Simulation summary

| Formula | System | Theory | Remark | Relaxation volume (charge +2, Fermi level at the valence band top) [Å³] | Relaxation volume (charge +2, Fermi level at the conduction band bottom) [Å³] | Slope of the formation energy with tensile biaxial strain in the (001) plane (charge +2, Fermi level at the valence band top) [meV/%] | Slope of the formation energy with tensile strain under uniaxial stress along [100] (charge +2, Fermi level at the valence band top, minimum over orientations) [meV/%] | Slope of the formation energy with tensile strain under uniaxial stress along [100] (charge +2, Fermi level at the valence band top, maximum over orientations) [meV/%] |
|---|---|---|---|---|---|---|---|---|
| 4H-SiC | O–B complex (O_i–B_C), in its lowest form at each charge | DD-r²SCAN | not checked against measurements | 11.6 | 12.6 | -418 | -196 | -108 |